CrNb (110) surface (No. 221), 8.7 Å thick film by DFT (r2SCAN) → work function Φ 4.54 eV
Cl$_{6}$Li$_{2}$RbY (No. 148), neutral vacancy on the chlorine sublattice, 40-atom supercell by HSE12s → calculated widest band gap in the vicinity of the Fermi level 4.988 eV, calculated E$_{gap}$ (HOMO-LUMO) 1.304 eV, total spin magnetic moment of the cell 1 Bohr magnetons, maximum local spin moment 0.145 Bohr magnetons
Fe$_{8}$NiPdPt$_{2}$ (No. 12) by mBEEF (remark: doubtful: it includes the strain energy of another functional's geometry) → formation energy per atom -0.16 eV/atom
TaSe$_{2}$ (tantalum(IV) selenide), substitutional tellurium on the selenium site in a sheet, site fraction 1/24 by hybrid DFT (HSE06) → calculated E$_{gap}$ (HOMO-LUMO) 0.000 eV
AgInTe$_{2}$ (silver indium ditelluride) (No. 33), substitutional lead on the indium site, site fraction 1/8 by DFT (r2SCAN) → cell parameter a 7.943 Å, b-axis lattice constant 9.202 Å, length of lattice vector c 7.568 Å, average distance from the impurity site to the 4 nearest atoms 3.014 Å, change in cell volume per atom 1.323 %
F$_{5}$OSn$_{2}$ (No. 12), substitutional sulfur on the oxygen site, site fraction 1/4 by DFT-PBEsol → substitutional energy 2.88 eV
Ag$_{3}$NO$_{3}$Se (No. 161), substitutional platinum on the silver site, site fraction 1/12 by DFT (r2SCAN) → substitutional energy 1.50 eV
Nb4AsP3 (Pc) by vdW-DF3-opt2 (remark: doubtful) → calculated E$_{gap}$ (HOMO-LUMO) 0.092 eV
Al$_{2}$Co$_{3}$Cu$_{2}$ (No. 160) by EAM (force field) → elastic stiffness c44 33.59 GPa, Voigt-Reuss-Hill Poisson ratio ν$_{VRH}$ 0.325, longitudinal sound velocity v$_{l}$ (polycrystalline) 4.532 km/s, polycrystalline transverse sound velocity 2.306 km/s, Debye temperature from elastic constants 329.5 K
CdCsHgRbSb$_{2}$ (No. 156), neutral vacancy on the rubidium sublattice, 24-atom supercell by vdW-DF-cx → calculated E$_{gap}$ (HOMO-LUMO) 0.000 eV
Al$_{2}$CuSe$_{4}$ (No. 111), neutral vacancy on the selenium sublattice, 28-atom supercell by hybrid DFT (HSE06) → mean density of states in a window of roughly ±0.4 eV centred on E$_{F}$ 0.344 states/eV per atom
RbZnP (P63/mmc), (11-20) surface, 6.1 Å film by DFT (LDA) → electron affinity χ 2.91 eV
rock-salt zinc monoxide (110) surface, 4.5 Å thick film by HSE03 → calculated band gap 0.17 eV; vs expt.: bulk ZnO (hexagonal): band gap = 3.2 eV (300 K, direct)
Heusler Fe$_{2}$MnSi, substitutional niobium on the silicon site, site fraction 1/8 by mBEEF (remark: doubtful) → mean density of states in a window of roughly ±0.4 eV centred on E$_{F}$ 0.554 states/eV per atom, spin polarization near E$_{F}$ 94.15 %, total spin magnetic moment of the cell 25 Bohr magnetons, maximum local spin moment 2.888 Bohr magnetons
Ti5In (P-62m) by DFT (r2SCAN) → cell parameter a 5.099 Å, length of lattice vector c 4.757 Å, crystal density 5.489 g/cm^3, average nearest-neighbor distance 2.914 Å, shortest nearest-neighbor distance 2.904 Å
N$_{3}$Ta$_{2}$V (No. 187), neutral vacancy on the vanadium sublattice, 24-atom supercell, elemental reference states by PET-OMat-S (machine-learned potential) → defect formation energy 3.38 eV
BaMgSi (No. 62) by MACE-MPA-0 (machine-learned potential) → G$_{Hill}$ 18.05 GPa, E$_{Hill}$ 46.63 GPa, Voigt-Reuss-Hill Poisson ratio ν$_{VRH}$ 0.292, longitudinal sound velocity v$_{l}$ (polycrystalline) 4.055 km/s, polycrystalline transverse sound velocity 2.199 km/s, Debye temperature from elastic constants 240.2 K
SSb$_{2}$SeTe (No. 8), 2D form, 2-layer slab by SCAN+rVV10 (remark: doubtful) → electron affinity χ 5.24 eV
Ga$_{3}$GeLa$_{3}$ (010) surface (No. 44), 8.8 Å thick film by DFT-PBEsol → mean density of states in a window of roughly ±0.2 eV centred on E$_{F}$ 0.864 states/eV per atom
AsIrTe (001) surface (No. 14), 9.3 Å thick film by TM → electron affinity χ 4.56 eV
F$_{6}$MnSr (No. 166) by DFT (r2SCAN) → directional harmonic mean hole mass ⟨1/m$_{h}$*⟩⁻¹ 4.260 mₑ, maximum local spin moment 2.565 Bohr magnetons
Au$_{2}$PtZn (No. 123), neutral vacancy on the gold sublattice, 32-atom supercell, elemental reference states by DFT (r2SCAN) → defect formation energy 0.77 eV
Cu$_{2}$PdPt, (110)-oriented film, thickness ≈ 8 Å by hybrid DFT (HSE06) → mean density of states in a window of roughly ±0.2 eV centred on E$_{F}$ 0.606 states/eV per atom
stannite Cu$_{2}$GeHgS$_{4}$, substitutional tellurium on the copper site, site fraction 1/10 by hybrid DFT (HSE06) → calculated widest band gap in the vicinity of the Fermi level 0.603 eV, calculated E$_{gap}$ (HOMO-LUMO) 0.000 eV; vs expt.: undoped Cu2GeHgS4 (high-temperature orthorhombic, Pmn21): band gap = 1.6 eV
Hf5N4 (R-3m), (10-11) surface, 8.2 Å film by DFT (r2SCAN) (remark: doubtful: the cells may differ in a second way, such as a distortion that only some of them made, so their differences needn't come from the stated change) → surface energy 2.08 J m-2
Au$_{2}$Pd$_{5}$V (100) surface (No. 139), 7.9 Å thick film by DFT-PBEsol → work function Φ 5.08 eV
AgCuHfIn, (110)-oriented film, thickness ≈ 14 Å, Au substituted for the outermost Ag by TM → work function Φ 4.48 eV
Co$_{6}$Nb$_{6}$Ta (10-11) surface (No. 166), 4.2 Å thick film by DFT (r2SCAN) → magnetic moment 0.61 Bohr magnetons per atom
Ga$_{2}$HfTi (No. 123), substitutional scandium on the hafnium site, site fraction 1/8 by DFT (r2SCAN) → substitutional energy -0.19 eV
AgCd2TlS4 (I-42m) by DFT-PBEsol (remark: doubtful: the gap is so narrow that the bands may be crossed or inverted) → calculated band gap 0.12 eV
AgCuZn2 (I-4m2), (100) surface, 9.3 Å film by DFT (LDA) → work function Φ 4.60 eV
In$_{2}$MgO$_{6}$Sn (No. 146), neutral vacancy on the magnesium sublattice, 40-atom supercell, elemental reference states by DFT (r2SCAN) → defect formation energy 9.99 eV